Computed values

Within r2SCAN meta-GGA, I at a vacancy trap site in Ir (Fm-3m, no. 225) (remark: not checked against measurements; the small cell strains the interstitial, raising its energy) is found to have a log10 of the vacancy concentration per host atom required to trap 50% of the I at 100 °C of -129.9, a log10 of the vacancy concentration per host atom required to trap 50% of the I at 400 °C of -72.6 and a log10 of the vacancy concentration per host atom required to trap 50% of the I at 800 °C of -46.0. I at a vacancy trap site in Rh (Fm-3m, no. 225) was studied in PBEsol on rescaled r²SCAN geometries (remark: not checked against measurements; the small cell strains the interstitial, raising its energy), where its log10 of the vacancy concentration per host atom required to trap 50% of the I at 100 °C equals -116.0, its log10 of the vacancy concentration per host atom required to trap 50% of the I at 400 °C equals -64.3 and its log10 of the vacancy concentration per host atom required to trap 50% of the I at 800 °C equals -40.2.